Computed values

reaction HI* → H* + I* on Ru(0001) precovered with 0.6 cymene per nm², 1.59 nm² cell, cymene: p-cymene
functional: harmonic transition-state theory on RPBE//rev-vdW-DF2
remark: the path may rise further; only an estimate, as no saddle converged
log10 of the backward rate constant in site⁻¹ s⁻¹ at 300 °C and unit coverages: -6.3

reaction SiH3CH3* → CH3* + SiH3* on the Co/Si termination of CoSi(100) precovered by Cl at 8.5 per nm², 1.17 nm² cell
functional: harmonic transition-state theory on RPBE//rev-vdW-DF2
remark: the surface itself rearranges; the saddle has no imaginary mode on a rigid slab; the layer rearranges into a higher form than its reference, and a lower one may exist
log10 of the backward rate constant in site⁻¹ s⁻¹ at 300 °C and unit coverages: 1.0

reaction Ir(MeCp)(chd)* + O* → Ir(cyclo[CH2CHCHCHCHCH])(MeCp)* + OH* on Ir(111), chd: 1,3-cyclohexadiene
functional: harmonic transition-state theory on rev-vdW-DF2
remark: this method missed its lab check on barriers; an adsorbate's ring lies on the surface, and has nearly left its metal
log10 of the backward rate constant in site⁻¹ s⁻¹ at 300 °C and unit coverages: -17.8

reaction Ni(CH2CHCH2)(Cp)* → Ni(CH2CHCH)(Cp)* + H* on Ni/Si-terminated NiSi(010) (axes b < a < c)
functional: harmonic transition-state theory on RPBE//rev-vdW-DF2
remark: an adsorbate's ring lies on the surface, and has nearly left its metal
log10 of the backward rate constant in site⁻¹ s⁻¹ at 300 °C and unit coverages: 2.0

the reaction Al(acac)(CH3)2* → Al(CH3)2* + acac* on Mo(111), acac: acetylacetonate
functional: harmonic transition-state theory on RPBE//rev-vdW-DF2
log10 of the backward rate constant in site⁻¹ s⁻¹ at 300 °C and unit coverages: 8.2
log10 of the reaction probability per gas-surface collision at 300 °C: -0.9

elementary step SiH3N(C(CH3)(NCH3))(CH3)* → SiH3* + Me-amd* on the (111) surface of nickel, Me-amd: N,N'-dimethylacetamidinate
functional: harmonic transition-state theory on r2SCAN+rVV10//rev-vdW-DF2
remark: the same calculation in rev-vdW-DF2 missed its lab check on barriers; it probably has a faster way to split; only an estimate, as no saddle converged; a reactant or product has no intact minimum
log10 of the backward rate constant in site⁻¹ s⁻¹ at 300 °C and unit coverages: -11.5

the reaction SiH3Cl* → SiH2Cl* + H* on Ru/Si-terminated CsCl-type RuSi(110) precovered with 6.2 CO per nm², 0.97 nm² cell
functional: harmonic transition-state theory on rev-vdW-DF2
remark: this method missed its lab check on clean surfaces' barriers
log10 of the backward rate constant in site⁻¹ s⁻¹ at 300 °C and unit coverages: 4.5
log10(sr) at 300 °C, with sr the reactive sticking coefficient without blocking by the layer: -0.4

the reaction Ni(PF3)2* → Ni(PF3)* + PF3* on Al-terminated Ni2Al3(10-11)
functional: harmonic transition-state theory on optB88-vdW//rev-vdW-DF2
remark: the same calculation in rev-vdW-DF2 missed its lab check on barriers; an adsorbate has partly split
log10 of the backward rate constant in site⁻¹ s⁻¹ at 300 °C and unit coverages: -1.5

CH3C(a) → CH3(a) + C(a), Ti5Si3(0001), Si/Ti termination
functional: harmonic transition-state theory on rev-vdW-DF2
remark: this method missed its lab check on barriers; the program warned about an electronic state; an adsorbed atom has sunk below the surface; the barrier may be far too high, as the top wasn't joined to the reactant; no saddle, as the path falls straight to the products
log10 of the backward rate constant in site⁻¹ s⁻¹ at 300 °C and unit coverages: -20.5

bond scission in AlH(CH3)2* to give AlH(CH3)* and CH3* on Al-terminated RuAl(100) with a pre-existing F adlayer of 13.0 atoms per nm², 1.07 nm² cell
functional: harmonic transition-state theory on optB88-vdW//rev-vdW-DF2
remark: the same calculation in rev-vdW-DF2 missed its lab check on clean surfaces' barriers; a bond is so stretched that an adsorbate may be little more than its pieces; the layer rearranges into a higher form than its reference, and a lower one may exist; the surface itself rearranges; the barrier may be too high, as the path starts above the reactants' lowest state; the saddle has no imaginary mode on a rigid slab; the saddle is mainly another motion than the bond's breaking
log10 of the backward rate constant in site⁻¹ s⁻¹ at 300 °C and unit coverages: -14.0

reaction Al(CH3CH(CH2)CH3)3I* + Cu* → Al(CH3CH(CH2)CH3)2I* + Cu(CH3CH(CH2)CH3)* on Al/Cu-terminated θ-CuAl2(101)
functional: harmonic transition-state theory on RPBE//rev-vdW-DF2
remark: a bond is so stretched that an adsorbate may be little more than its pieces
log10 of the backward rate constant in site⁻¹ s⁻¹ at 300 °C and unit coverages: 1.6

SiH3Cl* ⟶ SiH3* + Cl* on a 17.7 nm⁻² Pt-precovered, Si-terminated PtSi(011) surface (b < a < c), 1.58 nm² cell
functional: harmonic transition-state theory on RPBE//rev-vdW-DF2
remark: a bond is so stretched that an adsorbate may be little more than its pieces; the path may rise further; only an estimate, as no saddle converged; further bonds break past the saddle
log10 of the backward rate constant in site⁻¹ s⁻¹ at 300 °C and unit coverages: 2.3